Within r²SCAN, Mg4Se5Zn(100) surface (#119) (4.1 Å slab) is found to have an ionisation energy of 6.4 eV.

Within HSE06, Mo3Ti4(010) surface (#8) (6.3 Å slab) is found to have a DOS within ~0.2 eV of EF of 0.875 states/eV per atom.

Within MACE-MPA-0 (machine-learned potential), V substituting for Si (site 2 of 3) in TaSi3C4 (P3m1) (1 in 12) is found to have a substitution energy of 0.8 eV.

Within r²SCAN, Ni_W in hP12-B2W (1 out of 16) is found to have a DOS within ~0.4 eV of EF of 0.255 states/eV per atom.

Within GGA-PBEsol, Rb_Ba in Al2BaPdPt (#67) (1 out of 6) is found to have a DOS within ~0.4 eV of EF of 0.558 states/eV per atom.

Neutral As_Pd in AsPd2Sc5 (#69) (32 atoms per supercell) was studied in r2SCAN+SOC, where its DOS within ~0.4 eV of EF equals 0.863 states/eV per atom.

Sb substituting for Si (site 4 of 8) in GeSi2 (Pm) (1 in 16) was studied in AM05, where its calculated widest gap in the density of states around EF equals 0.293 eV and its calculated HOMO-LUMO energy gap ΔEHL equals 0.000 eV.

AuCa2Ir2Ru (#12) was studied in r²SCAN (remark: doubtful: the cell and its end members may not have kept one structure), where its alloy formation enthalpy from the Imma parent compounds CaIrAu and CaIrRu equals -7.950 meV/atom.